Compound; Symmetry; Method; Result
Fr2KSbI6; Fm-3m; r²SCAN+rVV10 shifted to the HSE06 gap; "long-wavelength refractive index 2.08; electronic contribution to the dielectric constant 4.34; index of refraction at 589 nm 2.24; Abbe number 7.6; photon energy at which the direct absorption coefficient reaches 1 μm⁻¹ 2.99 eV; calculated onset energy in excess of the band gap Eg 0.02 eV"
Rb2TlNbCl6; I4/m; r²SCAN+rVV10 shifted to the HSE06 gap; "long-wavelength refractive index 1.80; electronic contribution to the dielectric constant 3.25; index of refraction at 589 nm 1.83; double refraction at long wavelengths 0.016; refractive-index anisotropy at 589 nm 0.062; photon energy at which the direct absorption coefficient reaches 1 μm⁻¹ 3.39 eV"
actinium nickel ruthenium oxide AcNiRuO₆; No. 149; r²SCAN+U shifted to the HSE06 gap; "long-wavelength refractive index 2.54; electronic contribution to the dielectric constant 6.43; index of refraction at 589 nm 2.87; double refraction at long wavelengths 0.155; refractive-index anisotropy at 589 nm 0.168; photon energy at which the direct absorption coefficient reaches 1 μm⁻¹ 2.26 eV"
AgAsBaSe₃; No. 12; r²SCAN+rVV10 shifted to the HSE06 gap; "long-wavelength refractive index 2.78; electronic contribution to the dielectric constant 7.73; index of refraction at 589 nm 3.25; double refraction at long wavelengths 0.286; refractive-index anisotropy at 589 nm 0.414; photon energy at which the direct absorption coefficient reaches 1 μm⁻¹ 1.85 eV"